{"formula": "Bi₂Sb₂Te₃", "sg": "#166", "xc": "r2SCAN+D4", "formation energy [eV/atom]": -0.18}
{"formula": "Nb₆AlSn", "sg": "#200", "xc": "r²SCAN", "formation energy [eV/atom]": -0.22}
{"formula": "Ba(IO3)2", "sg": "P21", "xc": "r2SCAN+rVV10", "formation energy [eV/atom]": -1.11, "observed": "Ba(IO3)2 (C2/c): formation enthalpy -997.5 kJ/mol (298 K)"}
{"formula": "Zr2CdC", "sg": "R-3m", "xc": "GGA-PBEsol", "formation energy [eV/atom]": -0.63}
{"formula": "Ba₃Ru₂O₁₀", "sg": "#2", "xc": "r²SCAN", "formation energy [eV/atom]": -1.83}
{"formula": "Nd₃AlS₆", "sg": "#36", "xc": "HSEsol", "formation energy [eV/atom]": -2.08}
{"formula": "CaBe₂As₂", "sg": "#164", "xc": "r²SCAN", "formation energy [eV/atom]": -0.76}
{"formula": "Tl₂Hg₄AlCl₉", "sg": "#2", "xc": "HSEsol", "formation energy [eV/atom]": -1.00}